First-principles data

crystal & case & functional & remark & E$_{m}$ (long-range, from the deepest site), q = +1 [eV] \\
\hline
hydrogen interstitial (H_i) in low-density amorphous InGaZnO$_{4}$, density 4.75 g/cc & N = 168 atoms, sample 2 & HSE06 & a learned potential made the glass; the activation energy is too high, to judge by measurements & 1.77 \\